DFT results

formula & space group & system & theory & remark & result \\
\hline
amorphous In-Ga-Zn oxide (In:Ga:Zn = 2:1:1) & - & Zn atom (neighbours O at 1.90, 1.92 and 2.15 Å; H at 1.70 Å; nearest metal In at 2.88 Å; 1.7 Å from the defect) at an O vacancy holding one H (charge -1; as H on metal; the missing O was bonded to 3 In and 1 Zn; nearest metals Zn at 1.7 Å, In at 1.9 Å, In at 2.0 Å, In at 2.4 Å and Ga at 3.7 Å) & LAK ΔSCF on r2SCAN geometries & not checked against measurements; a learned potential made the glass; it may ionize in a larger cell; metals trap two of the electrons, and in HSE06 such forms are almost never as stable as charge +1; without the cell's charged background, about 0.2 eV higher per unit of positive charge & core-level Zn 2p binding-energy shift (relative to its element's mean in the defect-free film) -0.10 eV \\
In-Ga-O in the amorphous phase (In:Ga at. ratio 1:2) & - & O atom (bonded to 2 In and 1 Ga; 2.75 Å from the defect) at an O vacancy holding one H (charge +1; as H on metal; the missing O was bonded to 1 In and 2 Ga; nearest metals Ga at 1.9 Å, In at 2.3 Å, Ga at 2.5 Å, Ga at 2.8 Å and Ga at 3.5 Å) & DFT-r2SCAN & not checked against measurements; a learned potential made the glass; without the cell's charged background, about 0.2 eV higher per unit of positive charge; with the core hole its sign may differ & initial-state O 1s binding-energy shift (relative to its element's mean in the defect-free film) -0.46 eV; initial-state O 1s binding-energy shift (relative to the same atom without the defect) 0.22 eV \\
amorphous oxide with a metal composition of In:Ga:Zn = 3:2:1 & - & O atom (bonded to 1 In, 1 Ga and 1 Zn at 1.83 to 2.12 Å), quenched, defect-free, sample ID 4 & LAK on r2SCAN geometries & such values missed their lab check; a learned potential made the glass & quadrupole coupling C_Q of ¹⁷O 5.56 MHz \\
the product complex of the gas-phase ligand exchange Cu(dmap)2 + AlH(CH3)2 → CuH(dmap) + Al(dmap)(CH3)2 & - & doublet; dmap: 1-dimethylamino-2-propoxide & ωB97X-D3(BJ) & - & entropy at 298 K and 1 bar relative to the separated reactants -203.6 J/(mol K); O-Al distance (additional bond between the two reactants) 1.91 Å; O-Al Mayer bond order (additional bond between the two reactants) 0.52; total Hirshfeld charge on the first reactant's atoms 0.38 e; net spin population on the first reactant's atoms 0.86 \\
α-cristobalite SiO$_{2}$(101) surface with 4.9 single silanol groups per nm² & - & band of the skeletal bend at N bonded to two C and Zr (mixed with the Zr-N stretch of N bonded to two C and Zr; one mode per cell) at the reacting site after the step Hf-O-H* + Zr(NMe2)4 → Hf-O-Zr(NMe2)3* + HNMe2 (earlier: HfCl4 binds at O-H and loses Cl as HCl, then H2O replaces the grafted group's Cl with OH, releasing HCl (three times)), 1.6 nm² per periodic cell & r2SCAN+rVV10 & such values missed their lab check in r2SCAN+rVV10; the product may have lower forms & harmonic wavenumber 482 cm-1; harmonic wavenumber with D in place of H 424 cm-1 \\
pristine TiC(100) & - & ordered monolayer of the thiol C10H5F17S (R-SH → RS* + ½ H2, R = 1H,1H,2H,2H-perfluorodecyl), packing density 3.06 molecules/nm², 2 per supercell & BEEF-vdW on rev-vdW-DF2 geometries & this kind of calculation missed its lab check; such changes were mostly too negative & change in work function on coating -0.04 eV \\
rock-salt MgO & - & point defect Zr$_{\mathrm{Mg}}$, charge 0, spin 1, about D4h symmetry, nucleus: Zr with 6 O at 2.21 to 2.28 Å, part of the defect and with the most spin & DFT-HSE06 & hardly checked against measurements for such a metal; much of the isotropic part may be the PAW potential's error; the isotropic part is numerically unsure by about 3 MHz; the orbital term is left out, and may be large; the isotropic part lacks core polarization & principal ⁹¹Zr hyperfine value (smallest in size) 97.9 MHz; principal ⁹¹Zr hyperfine value (middle in size) 129 MHz; principal ⁹¹Zr hyperfine value (largest in size) 129 MHz \\
AuAl2 & Fm-3m & Pt migration by the vacancy mechanism, starting from Pt on Al's site and a vacancy of Al, whose lowest pair has Pt moved to Au's site & PBEsol on r2SCAN geometries & not checked against measurements; activation energies built on it missed their lab check & migration barrier (in all three dimensions) 1.48 eV; top of the highest hop in which the guest moves (above the lowest guest-vacancy pair) 1.48 eV \\